* CsNdNb2O7 [Pmc21]: DFT (r2SCAN) mean surface energy of the equilibrium shape 0.54 J/m², share of the equilibrium shape on its main form of face 60 %, elongation of the equilibrium shape 1.08
* layered perovskite KLaTiO<sub>4</sub>: DFT (r2SCAN) mean surface energy of the equilibrium shape 0.44 J/m², share of the equilibrium shape on its main form of face 68 %, flatness of the equilibrium shape 3.88, elongation of the equilibrium shape 1, sphericity of the equilibrium shape 0.67, formation energy of a 5 nm particle -3.195 eV per atom
* tetragonal SrLaSbTe [P4/mmm], face: (0 0 1): r2SCAN+rVV10 mean surface energy of the equilibrium shape 0.54 J/m², share of the equilibrium shape on its main form of face 66 %, flatness of the equilibrium shape 1.04, elongation of the equilibrium shape 1, sphericity of the equilibrium shape 0.81, formation energy of a 5 nm particle -1.553 eV per atom
* trigonal Na<sub>2</sub>ThAs<sub>2</sub> [P-3m1], face: (0 0 1): DFT (r2SCAN) mean surface energy of the equilibrium shape 0.38 J/m², share of the equilibrium shape on its main form of face 50 %, flatness of the equilibrium shape 2.38, elongation of the equilibrium shape 1, sphericity of the equilibrium shape 0.75, formation energy of a 5 nm particle -0.955 eV per atom
* monoclinic Ra<sub>2</sub>BaTiO<sub>5</sub> [C2/m]: DFT (r2SCAN) mean surface energy of the equilibrium shape 0.55 J/m², share of the equilibrium shape on its main form of face 47 %, flatness of the equilibrium shape 1.66, elongation of the equilibrium shape 1.11, sphericity of the equilibrium shape 0.82, formation energy of a 5 nm particle -2.961 eV per atom
* R-Nb2O5 [C2/m]: DFT (r2SCAN) mean surface energy of the equilibrium shape 0.68 J/m², share of the equilibrium shape on its main form of face 35 %, flatness of the equilibrium shape 1.29, elongation of the equilibrium shape 1.29, sphericity of the equilibrium shape 0.87, formation energy of a 5 nm particle -2.798 eV per atom
* trigonal Y<sub>2</sub>CF<sub>2</sub> [P-3m1], face: (0 0 1): DFT (r2SCAN) mean surface energy of the equilibrium shape 0.63 J/m², share of the equilibrium shape on its main form of face 54 %, flatness of the equilibrium shape 2.69, elongation of the equilibrium shape 1, sphericity of the equilibrium shape 0.73, formation energy of a 5 nm particle -2.609 eV per atom
* monoclinic NaCuO<sub>2</sub> [C2/m]: DFT (r2SCAN) mean surface energy of the equilibrium shape 0.59 J/m², share of the equilibrium shape on its main form of face 48 %, flatness of the equilibrium shape 2.45, elongation of the equilibrium shape 1.21, sphericity of the equilibrium shape 0.75, formation energy of a 5 nm particle -1.091 eV per atom
* rhombohedral PuS [R-3m]: DFT (r2SCAN) mean surface energy of the equilibrium shape 0.81 J/m², share of the equilibrium shape on its main form of face 100 %, flatness of the equilibrium shape 1, elongation of the equilibrium shape 1.07, formation energy of a 5 nm particle -2.016 eV per atom
* CaThSc2Si2 [P4/nmm]: DFT (PBEsol) mean surface energy of the equilibrium shape 0.92 J/m², share of the equilibrium shape on its main form of face 48 %, flatness of the equilibrium shape 2.1, elongation of the equilibrium shape 1, sphericity of the equilibrium shape 0.84, formation energy of a 5 nm particle -0.386 eV per atom
* trigonal LiAl<sub>3</sub>Ti<sub>2</sub>O<sub>9</sub> [P-3]: DFT (r2SCAN) mean surface energy of the equilibrium shape 0.83 J/m², share of the equilibrium shape on its main form of face 61 %, flatness of the equilibrium shape 3.27, elongation of the equilibrium shape 1, sphericity of the equilibrium shape 0.73, formation energy of a 5 nm particle -3.104 eV per atom
* hexagonal Pr<sub>2</sub>Ni<sub>2</sub>I [P6<sub>3</sub>/mmc]: DFT (r2SCAN) mean surface energy of the equilibrium shape 0.62 J/m², share of the equilibrium shape on its main form of face 53 %, flatness of the equilibrium shape 2.46, elongation of the equilibrium shape 1, sphericity of the equilibrium shape 0.81, formation energy of a 5 nm particle -0.579 eV per atom
* hexagonal PrYCo<sub>2</sub>I [P-6m2]: DFT (PBEsol) mean surface energy of the equilibrium shape 0.77 J/m², share of the equilibrium shape on its main form of face 55 %, flatness of the equilibrium shape 2.67, elongation of the equilibrium shape 1, sphericity of the equilibrium shape 0.79, formation energy of a 5 nm particle -0.429 eV per atom
* cubic Hf<sub>2</sub>CoCu [Fm-3m]: DFT (r2SCAN) mean surface energy of the equilibrium shape 2.03 J/m², flatness of the equilibrium shape 1, elongation of the equilibrium shape 1, sphericity of the equilibrium shape 0.94, formation energy of a 5 nm particle 0.024 eV per atom
* xenotime ErPO<sub>4</sub>: DFT (r2SCAN) mean surface energy of the equilibrium shape 1.00 J/m², share of the equilibrium shape on its main form of face 63 %, flatness of the equilibrium shape 1, elongation of the equilibrium shape 1.76, sphericity of the equilibrium shape 0.84, formation energy of a 5 nm particle -3.234 eV per atom
* monoclinic CaO<sub>2</sub> [C2/c]: DFT (r2SCAN) mean surface energy of the equilibrium shape 0.68 J/m², share of the equilibrium shape on its main form of face 61 %, flatness of the equilibrium shape 1.27, elongation of the equilibrium shape 1.03, sphericity of the equilibrium shape 0.80, formation energy of a 5 nm particle -2.076 eV per atom
* trigonal Na<sub>2</sub>ThP<sub>2</sub> [P-3m1], face: (0 0 1): DFT (r2SCAN) mean surface energy of the equilibrium shape 0.39 J/m², share of the equilibrium shape on its main form of face 51 %, flatness of the equilibrium shape 2.46, elongation of the equilibrium shape 1, sphericity of the equilibrium shape 0.74, formation energy of a 5 nm particle -0.951 eV per atom
* cubic double perovskite Ba<sub>2</sub>ZnWO<sub>6</sub>: DFT (r2SCAN) mean surface energy of the equilibrium shape 0.98 J/m², share of the equilibrium shape on its main form of face 67 %, flatness of the equilibrium shape 1, elongation of the equilibrium shape 1, sphericity of the equilibrium shape 0.94, formation energy of a 5 nm particle -2.600 eV per atom
* rhombohedral Ti<sub>3</sub>Cd<sub>2</sub>C<sub>2</sub> [R-3m]: DFT (r2SCAN) mean surface energy of the equilibrium shape 1.38 J/m², share of the equilibrium shape on its main form of face 37 %, flatness of the equilibrium shape 1.59, elongation of the equilibrium shape 1, sphericity of the equilibrium shape 0.83, formation energy of a 5 nm particle -0.520 eV per atom
* TlNdTe4 [P4/nbm], face: (0 0 1): r2SCAN+rVV10 mean surface energy of the equilibrium shape 0.42 J/m², share of the equilibrium shape on its main form of face 42 %, flatness of the equilibrium shape 1.68, elongation of the equilibrium shape 1, sphericity of the equilibrium shape 0.87, formation energy of a 5 nm particle -0.732 eV per atom
* tetragonal BaScSn [I4/mmm], face: (0 0 1): r2SCAN+rVV10 mean surface energy of the equilibrium shape 0.61 J/m², share of the equilibrium shape on its main form of face 51 %, flatness of the equilibrium shape 2.45, elongation of the equilibrium shape 1, sphericity of the equilibrium shape 0.80, formation energy of a 5 nm particle -0.499 eV per atom
* Ta8Nb2Hg4C5 [R-3m]: DFT (r2SCAN) mean surface energy of the equilibrium shape 0.66 J/m², share of the equilibrium shape on its main form of face 80 %, flatness of the equilibrium shape 7.74, elongation of the equilibrium shape 1, sphericity of the equilibrium shape 0.49, formation energy of a 5 nm particle -0.346 eV per atom
* hexagonal TmCuO<sub>2</sub> [P6<sub>3</sub>/mmc]: DFT (r2SCAN) mean surface energy of the equilibrium shape 1.13 J/m², share of the equilibrium shape on its main form of face 56 %, flatness of the equilibrium shape 1, elongation of the equilibrium shape 1.69, sphericity of the equilibrium shape 0.89, formation energy of a 5 nm particle -2.539 eV per atom
* β-erbium dihydride [#225]: DFT (r2SCAN) mean surface energy of the equilibrium shape 0.90 J/m², share of the equilibrium shape on its main form of face 100 %, flatness of the equilibrium shape 1, elongation of the equilibrium shape 1, sphericity of the equilibrium shape 0.85, formation energy of a 5 nm particle -0.719 eV per atom
* hexagonal GaHf<sub>11</sub>N<sub>12</sub> [P-6m2]: DFT (r2SCAN) mean surface energy of the equilibrium shape 0.87 J/m², share of the equilibrium shape on its main form of face 73 %, flatness of the equilibrium shape 5.44, elongation of the equilibrium shape 1, sphericity of the equilibrium shape 0.59, formation energy of a 5 nm particle -1.641 eV per atom
* Ba2WO5 [Pnma]: DFT (r2SCAN) mean surface energy of the equilibrium shape 0.58 J/m², share of the equilibrium shape on its main form of face 42 %, flatness of the equilibrium shape 1.06, elongation of the equilibrium shape 1.55, formation energy of a 5 nm particle -2.874 eV per atom
* BaMnCuP2 [I-4m2]: r2SCAN+rVV10 mean surface energy of the equilibrium shape 0.88 J/m², flatness of the equilibrium shape 1.33, elongation of the equilibrium shape 1, sphericity of the equilibrium shape 0.90, formation energy of a 5 nm particle -0.713 eV per atom